Simulation summary

When the (110) surface of ScPt2In [P4/mmm] (7.3 Å film) is calculated with r2SCAN, the surface energy is 0.95 J/m².
We ran LDA on the tetragonal strontium selenate (001) surface [I4<sub>1</sub>/a, No. 88] (6.1 Å thick) and found that its calculated band gap is 3.79 eV.
We ran BEEF-vdW on the orthorhombic NbNi<sub>4</sub> (100) surface [Imma, No. 74] (7.6 Å thick) and found that its density of states within about 0.2 eV of the Fermi level is 0.993 states/eV per atom.
When the tetragonal VPd<sub>7</sub> (100) surface [I4/mmm, No. 139] (7.7 Å thick) is calculated with HSE06, the calculated band gap is 0.00 eV.
We ran PBEsol on the cubic Zr<sub>2</sub>Ir<sub>6</sub>B (111) surface [Fm-3m, No. 225] (9.3 Å thick) and found that its density of states within about 0.2 eV of the Fermi level is 0.376 states/eV per atom.
When the tetragonal Sc<sub>4</sub>PdGa<sub>3</sub> (110) surface [P4/mmm, No. 123] (4.7 Å thick) is calculated with PET-OMat-S (machine-learned potential), the surface energy is 1.16 J/m².
We ran PET-MAD-S 1.6 (machine-learned potential) on orthorhombic Ba<sub>3</sub>Al<sub>2</sub>GeSi [Imm2, No. 44] and found that its bulk modulus is 37 GPa.
We ran HSE06 on a Ti atom occupying a Ba lattice site (9-fold site) in orthorhombic barium silicide (1 in every 8 substituted) and found that its lattice constant a is 8.763 Å, its lattice constant b is 6.584 Å, its lattice constant c is 11.46 Å, its mean distance from the doped site to its 9 nearest neighbours is 3.252 Å and its change in volume per atom is -5.644 %.
We ran HSE12s on Pb substituting for Ag (next to 4 Ag, 5 Co and 3 Cu) in Co2Ag2Cu3 [Cm] (1 in 10) and found that its density of states within about 0.4 eV of the Fermi level is 0.238 states/eV per atom.
We ran PBEsol on the hexagonal AuInBi (11-20) surface [P6<sub>3</sub>mc, No. 186] (6.7 Å thick) (remark: doubtful) and found that its density of states within about 0.2 eV of the Fermi level is 0.536 states/eV per atom.
When a slab model of the (110) surface of AgBSe<sub>2</sub> (slab thickness of about 8 Å, indexed in the ordered cell, Se atoms nearest the surface replaced with Te) is calculated with PBEsol, the ionization potential is 5.14 eV.
We ran SCAN+rVV10 on Te substituting for Se (6-fold site) in Y4Se3O2 [C2/m] (1 in 9) and found that its density of states within about 0.4 eV of the Fermi level is 0.321 states/eV per atom.
When the tetragonal SrIr<sub>2</sub>Si<sub>2</sub> (100) surface [P4/nmm, No. 129] (8.3 Å thick) is calculated with PBEsol, the work function is 3.82 eV.
We ran TASK on a Br atom occupying a Se lattice site (site 3 of 4) in trigonal ordered W<sub>0.75</sub>Mo<sub>0.25</sub>S<sub>0.5</sub>SeTe<sub>0.5</sub> [P3m1, No. 156] (1 in every 12 substituted) (remark: doubtful) and found that its net spin moment of the cell is 0.047 μB and its largest spin moment on one atom is 0.010 μB.
We ran r2SCAN on Zn substituting for Al in AgAlSiS4 [I-4] (1 in 5) and found that its lattice constant a is 5.745 Å, its lattice constant c is 9.355 Å, its mean distance from the doped site to its 4 nearest neighbours is 2.323 Å and its change in volume per atom is 0.086 %.
When a neutral Cu antisite on the Mo site (next to 12 Al) in trigonal Mo<sub>2</sub>CuAl<sub>9</sub> [P312, No. 149] (pure-element reservoirs, 36-atom supercell) is calculated with MACE-MPA-0 (machine-learned potential), the formation energy is 1.96 eV.
We ran PET-OMat-S (machine-learned potential) on tetragonal Mg<sub>2</sub>Sc<sub>2</sub>Co [I4/mmm, No. 139] and found that its lowest optical phonon at the zone centre (negative if imaginary) is 112.2 cm⁻¹.
We ran PBEsol on a neutral Bi vacancy (7-fold site) in LiBi4Nb3O14 [C2/c] (44-atom cell) (remark: doubtful: the cell isn't fully relaxed) and found that its net spin moment of the cell is 1 μB and its largest spin moment on one atom is 0.199 μB.
When the monoclinic Ag<sub>3</sub>In<sub>2</sub>Sn<sub>2</sub> (110) surface [C2/m, No. 12] (9.0 Å thick) is calculated with HSE06, the work function is 4.26 eV.
We ran HSEsol on triclinic Na<sub>3</sub>Cu<sub>3</sub>P<sub>2</sub>Se<sub>4</sub>S<sub>4</sub> [P1, No. 1] (remark: doubtful: it includes the strain energy of another functional's geometry) and found that its energy of mixing from Na3Cu3P2S8 and Na3Cu3P2Se8 in the P1 structure is 2.447 meV/atom.
We ran HSE06 on an Au atom occupying a Pd lattice site in rhombohedral Sc<sub>4</sub>PdNi<sub>3</sub> [R-3m, No. 166] (1 in every 4 substituted) and found that its density of states within about 0.4 eV of the Fermi level is 0.524 states/eV per atom.
When a neutral Ag vacancy (site 2 of 2) in rhombohedral Ag<sub>2</sub>TlBiCl<sub>6</sub> [R3, No. 146] (30-atom simulation cell) is calculated with LDA, the calculated widest gap near the Fermi level is 2.261 eV and the calculated gap between filled and empty levels is 0.000 eV.
We ran WC on a slab model of the (010) surface of CaPb<sub>2</sub>Te<sub>3</sub> (around 10 angstroms thick, outermost calcium swapped out for barium) and found that its electron affinity is 3.14 eV.
We ran HSE12s on the monoclinic Sr<sub>2</sub>ZnNAs (100) surface [P2<sub>1</sub>/m, No. 11] (6.5 Å thick) and found that its electron affinity is 1.65 eV.
When a neutral Te vacancy (4-fold site) in tetragonal V<sub>4</sub>AgTe<sub>8</sub> [I-4m2, No. 119] (pure-element reservoirs, 26-atom supercell) is calculated with r2SCAN, the formation energy is 1.54 eV.
We ran PBEsol on a Rb atom occupying a K lattice site (9-fold site) in trigonal KInBr<sub>3</sub> [P-3, No. 147] (1 in every 8 substituted) and found that its substitution energy is -0.10 eV.
When an I atom occupying a Te lattice site (site 2 of 3) in monoclinic Cd<sub>2</sub>ZnTe<sub>3</sub> [Cc, No. 9] (1 in every 18 substituted) is calculated with HSE06, the calculated widest gap near the Fermi level is 1.603 eV and the calculated gap between filled and empty levels is 0.000 eV.
When a neutral Mg antisite on the Ag site in rhombohedral BaMgAgGa [R3m, No. 160] (pure-element reservoirs, 32-atom supercell) is calculated with HSE06 (remark: doubtful: it includes the strain energy of another functional's geometry), the formation energy is 0.58 eV.
When the monoclinic ordered In<sub>0.4</sub>Ga<sub>0.6</sub>P<sub>0.8</sub>As<sub>0.2</sub> (010) surface [Cm, No. 8] (4.0 Å thick) is calculated with r2SCAN+SOC (remark: doubtful: it includes the strain energy of another functional's geometry), the surface energy is 0.59 J/m².
We ran r2SCAN on the tetragonal TaRu<sub>3</sub>Al<sub>2</sub> (110) surface [P4/mmm, No. 123] (4.3 Å thick) and found that its surface energy is 2.65 J/m².
We ran vdW-DF-C09 on the (11-20) surface of SrMgPd2 [R-3m] (4.5 Å film) and found that its density of states within about 0.2 eV of the Fermi level is 0.505 states/eV per atom.
When a Br atom occupying a Se lattice site in monoclinic Cu<sub>2</sub>HgSnSeTe<sub>3</sub> [Cm, No. 8] (1 in every 4 substituted) is calculated with PBEsol, the density of states within about 0.4 eV of the Fermi level is 0.192 states/eV per atom.